Simulation summary

When a C–C defect pair (C_Si–C_i) in silicon (charge -1, spin 1/2, about C2v symmetry, nucleus: Si with 4 Si at 2.34 to 2.35 Å, 4.43 Å from the atom with the most spin, mean of 4 alike) is calculated with HSE (remark: the isotropic part lacks core polarization), the isotropic ²⁹Si hyperfine coupling a is -6.86 MHz and the axial ²⁹Si hyperfine coupling b (A∥ = a + 2b) is -1.34 MHz.